We ran SevenNet-l3i5 (machine-learned potential) on a neutral O interstitial in Ti3GeO8 [P2] (24-atom cell, from the pure elements) and found that its defect formation enthalpy ΔHf is 2.04 eV.